Simulation summary

rhombohedral K3SbSe3 (R3m) was studied in SevenNet-0 (machine-learned potential), where its lowest q = 0 optical phonon frequency ν_opt (minus sign if imaginary) equals 49.16 cm-1.
cubic NbPt2 (Fd-3m) was studied in SG4, where its lowest q = 0 optical phonon frequency ν_opt (minus sign if imaginary) equals -67.26 cm-1.
Within r²SCAN, orthorhombic TaPd5 (Cmmm) (under biaxial strain of +2.4% in the (010) plane) is found to have a lowest q = 0 optical phonon frequency ν_opt (minus sign if imaginary) of 85.21 cm-1.
SnGeSSe3 (P3m1) was studied in r²SCAN+D3(BJ), where its lowest q = 0 optical phonon frequency ν_opt (minus sign if imaginary) equals 24.09 cm-1.
Within GGA-PBEsol, cubic Ag3AsO4 (P-43n) (under biaxial strain of +1% in the (001) plane) is found to have a lowest q = 0 optical phonon frequency ν_opt (minus sign if imaginary) of -40.73 cm-1.
Within GGA-PBEsol, orthorhombic Ga3AlSb4 (Amm2) is found to have a lowest q = 0 optical phonon frequency ν_opt (minus sign if imaginary) of 40.89 cm-1, an average κL at room temperature of 27.58 W m⁻¹ K⁻¹ and an isotopically pure lattice thermal conductivity κ_pure at room temperature, averaged over x, y and z of 28.15 W m⁻¹ K⁻¹.
Within r²SCAN+rVV10, Ti2SSe3 (P-1) is found to have a lowest q = 0 optical phonon frequency ν_opt (minus sign if imaginary) of 49.70 cm-1.
L21-Ni2TiAl was studied in GGA-PBEsol, where its lowest q = 0 optical phonon frequency ν_opt (minus sign if imaginary) equals 116.2 cm-1.
Within HSE06, Zr6NiGa2 (P-62m) is found to have a lowest q = 0 optical phonon frequency ν_opt (minus sign if imaginary) of 109.2 cm-1.
triclinic NSe2O (P-1) (1 GPa) was studied in PET-OMat-S+D3(BJ) (machine-learned potential), where its lowest q = 0 optical phonon frequency ν_opt (minus sign if imaginary) equals 39.12 cm-1.
3R-LaCuO2 (+3% uniaxial strain parallel to [11-20]) was studied in GGA-PBEsol, where its lowest q = 0 optical phonon frequency ν_opt (minus sign if imaginary) equals 110.9 cm-1.
Within GGA-PBEsol, C (Fd-3m) (-3% biaxial strain in the (110) plane) is found to have a lowest q = 0 optical phonon frequency ν_opt (minus sign if imaginary) of 1330 cm-1, a mean clamped-ion dielectric constant of 5.816 and a direction-averaged n(0) of 2.412. When unstrained C (diamond, Fd-3m) is measured, the electronic permittivity is 5.66 and the refractive index is 2.42 (visible light).
Within r²SCAN, trigonal Al2PAs (P3m1) is found to have a lowest q = 0 optical phonon frequency ν_opt (minus sign if imaginary) of 94.39 cm-1, an average κL at room temperature of 60.63 W m⁻¹ K⁻¹, a phonon thermal conductivity perpendicular to the c-axis at room temperature of 67.50 W m⁻¹ K⁻¹, a c-axis lattice thermal conductivity at room temperature of 46.90 W m⁻¹ K⁻¹ and an isotopically pure lattice thermal conductivity κ_pure at room temperature, averaged over x, y and z of 60.63 W m⁻¹ K⁻¹.
Within PET-MAD-S 1.6 (machine-learned potential), BaSrCuO2Se (I4/mmm) (+1.5% biaxial strain in the (001) plane) is found to have a lowest q = 0 optical phonon frequency ν_opt (minus sign if imaginary) of 79.76 cm-1.
Within r²SCAN, tetragonal Y2PdAg (P4/mmm) is found to have a lowest q = 0 optical phonon frequency ν_opt (minus sign if imaginary) of 81.27 cm-1.
TiIrCoIn (F-43m) (on the lattice of ScIrCoIn) was studied in r²SCAN, where its lowest q = 0 optical phonon frequency ν_opt (minus sign if imaginary) equals 142.9 cm-1.
trigonal In4Al2AsP5 (P3m1) was studied in r²SCAN, where its lowest q = 0 optical phonon frequency ν_opt (minus sign if imaginary) equals 35.95 cm-1.
Within r²SCAN, trigonal CsRb2ScP2O8 (P-3m1) is found to have a lowest q = 0 optical phonon frequency ν_opt (minus sign if imaginary) of 43.68 cm-1.
Within MACE-MPA-0+D3(BJ) (machine-learned potential), rhombohedral In2Al5As6Sb (R3m) (under biaxial strain of -0.75% in the (0001) plane) is found to have a lowest q = 0 optical phonon frequency ν_opt (minus sign if imaginary) of 26.53 cm-1.
monoclinic MoAs2 (C2/m) (under biaxial strain of +0.8% in the (001) plane) was studied in GGA-PBEsol, where its lowest q = 0 optical phonon frequency ν_opt (minus sign if imaginary) equals 137.8 cm-1.
cubic Laves phase YbCo2 (+3% (001) biaxial strain, out-of-plane dimension fixed) was studied in GGA-PBEsol, where its lowest q = 0 optical phonon frequency ν_opt (minus sign if imaginary) equals 102.3 cm-1.
orthorhombic LaYRhNi (Amm2) was studied in PET-OMat-S (machine-learned potential), where its lowest q = 0 optical phonon frequency ν_opt (minus sign if imaginary) equals 75.58 cm-1.
monoclinic Sn3Zn2SeSTe3 (Cm) was studied in PET-MAD-S 1.6 (machine-learned potential), where its lowest q = 0 optical phonon frequency ν_opt (minus sign if imaginary) equals 27.57 cm-1.
La2AsS (P4/mmm) was studied in N12, where its lowest q = 0 optical phonon frequency ν_opt (minus sign if imaginary) equals 98.81 cm-1.